Computed values

| formula | case | method | remark | segregation energy from its most stable site in bulk Cu (negative if bound) (most stable site) [eV] |
|---|---|---|---|---|
| P in fcc Cu (at the Σ3 (111)[1-10] coherent twin STGB) | 1.51 solute atoms per nm² | RPBE | the same calculation in r2SCAN missed its lab check; the solute's site lies off the boundary plane | -0.02 |